DFT results

r²SCAN predicts that Ag$_2$SrBa$_2$ (#127) has an energy width ΔE of the hyperbolic window of 0.00 eV and an absorptive part ε$_2$ of the interband dielectric function averaged from 800 to 2500 nm of 34.
r²SCAN gives GaMg$_2$SrGe (#107) an energy width ΔE of the hyperbolic window of 0.37 eV and an absorptive part ε$_2$ of the interband dielectric function averaged from 800 to 2500 nm of 12.
r²SCAN gives AlZn$_6$Ag (#123) an energy width ΔE of the hyperbolic window of 0.00 eV and an absorptive part ε$_2$ of the interband dielectric function averaged from 800 to 2500 nm of 80.
r²SCAN gives CaAu4Zn9 (I4/mcm) an energy width ΔE of the hyperbolic window of 0.00 eV and an absorptive part ε$_2$ of the interband dielectric function averaged from 800 to 2500 nm of 58.
r²SCAN gives Mg2Pt5Ge (Pbam) an energy width ΔE of the hyperbolic window of 0.00 eV and an absorptive part ε$_2$ of the interband dielectric function averaged from 800 to 2500 nm of 45.
r2SCAN+rVV10 predicts that AuCa$_2$Sb (#123) has an energy width ΔE of the hyperbolic window of 0.90 eV and an absorptive part ε$_2$ of the interband dielectric function averaged from 800 to 2500 nm of 15.
r²SCAN predicts that Au$_3$Pt$_2$La (#191) has an energy width ΔE of the hyperbolic window of 0.00 eV and an absorptive part ε$_2$ of the interband dielectric function averaged from 800 to 2500 nm of 58.
r²SCAN predicts that NiCu3Al2 (Cmmm) has an energy width ΔE of the hyperbolic window of 0.00 eV and an absorptive part ε$_2$ of the interband dielectric function averaged from 800 to 2500 nm of 15.
r²SCAN gives SnLa$_6$Sb (#123) an energy width ΔE of the hyperbolic window of 0.00 eV and an absorptive part ε$_2$ of the interband dielectric function averaged from 800 to 2500 nm of 43.
r²SCAN gives AuZr$_2$Mg (#99) an energy width ΔE of the hyperbolic window of 0.00 eV and an absorptive part ε$_2$ of the interband dielectric function averaged from 800 to 2500 nm of 38.
r²SCAN predicts that La2Ag3AuAl4 (P-4m2) has an energy width ΔE of the hyperbolic window of 0.00 eV and an absorptive part ε$_2$ of the interband dielectric function averaged from 800 to 2500 nm of 30.
r²SCAN gives Ba6Au5Sb (Immm) an energy width ΔE of the hyperbolic window of 0.00 eV and an absorptive part ε$_2$ of the interband dielectric function averaged from 800 to 2500 nm of 18.
r²SCAN gives Ga$_5$Pd$_2$Y$_4$ (#10) an energy width ΔE of the hyperbolic window of 0.00 eV and an absorptive part ε$_2$ of the interband dielectric function averaged from 800 to 2500 nm of 42.
r²SCAN gives Sc5Mg2RhPt2 (P4/mbm) an energy width ΔE of the hyperbolic window of 0.00 eV and an absorptive part ε$_2$ of the interband dielectric function averaged from 800 to 2500 nm of 40.
r²SCAN predicts that Sn$_2$Pt$_7$Sr$_3$ (#166) has an energy width ΔE of the hyperbolic window of 0.00 eV and an absorptive part ε$_2$ of the interband dielectric function averaged from 800 to 2500 nm of 43.
r2SCAN+rVV10 predicts that Zr$_2$KSe$_6$ (#71) has an energy width ΔE of the hyperbolic window of 1.60 eV and an absorptive part ε$_2$ of the interband dielectric function averaged from 800 to 2500 nm of 0.62.